First-principles data

We ran DFT (r2SCAN) on BaBr₂·H₂O in No. 62 and found that its ∂Eg/∂p is 122 meV/GPa, its calculated ∂Eg/∂(ln V) is -3.20 eV, its calculated volume deformation potential of the minimum direct band gap is -3.20 eV and its K is 26.1 GPa. When CsPrCdTe3 in Cmcm is calculated with r2SCAN+rVV10 (remark: 4f levels left out), the ∂Eg/∂p is -115 meV/GPa, the calculated ∂Eg/∂(ln V) is 2.19 eV, the calculated volume deformation potential of the minimum direct band gap is 0.98 eV and the K is 18.9 GPa. When BaHoFe2O5 in Pmma is calculated with r2SCAN+U (remark: 4f levels left out; 4f moments left out), the ∂Eg/∂p is -19.1 meV/GPa, the calculated ∂Eg/∂(ln V) is 2.65 eV, the calculated volume deformation potential of the minimum direct band gap is 2.75 eV, the normalized volume derivative of the magnetic moment, (V/M)(dM/dV) is 0.17 and the K is 139 GPa. We ran DFT (r2SCAN) on YScO₃ in No. 74 and found that its ∂Eg/∂p is 25.2 meV/GPa, its calculated ∂Eg/∂(ln V) is -4.11 eV, its calculated volume deformation potential of the minimum direct band gap is -4.11 eV and its K is 163 GPa.